Calculations on polar orthorhombic (Pca21) HfO2 with N on 3.12% of the anion sites and F on 3.12% of the anion sites (Hf$_{32}$O$_{60}$N$_2$F$_2$ supercell, zero stress) with DFT-PBEsol (remark: not checked against measurements) yield a lattice constant a of 5.229 Å, a lattice constant b of 5.025 Å and a lattice constant c of 5.058 Å. Calculations on polar orthorhombic (Pca21) ZrO2 with La on 12.5% of the cation sites and F on 6.25% of the anion sites (stress-free, one quasi-random Zr28La4O60F4 cell) with DFT-HSE06 (remark: not checked against measurements) yield a lattice constant a of 5.352 Å, a lattice constant b of 5.137 Å and a lattice constant c of 5.189 Å. With r²SCAN+rVV10, we obtain for the 180° DW on (010) in o-Hf$_{0.500}$Zr$_{0.500}$O$_2$ (Pca21) (opposite tetragonal pattern on the two sides, polar layers in registry, local Pbca structure, one random alloy configuration, 168-site supercell) a lattice constant a (of a single domain) of 5.250 Å, a lattice constant b (of a single domain) of 5.040 Å and a lattice constant c (of a single domain) of 5.063 Å. Calculations on polar orthorhombic (Pca21) Hf0.5Zr0.5O2 with Ca on 6.25% of the cation sites and compensating vacancies on 3.12% of the O sites (stress-free, one quasi-random Hf15Zr15Ca2O62 cell) with DFT (LDA) (remark: not checked against measurements) yield a lattice constant a of 5.201 Å, a lattice constant b of 5.002 Å and a lattice constant c of 5.055 Å.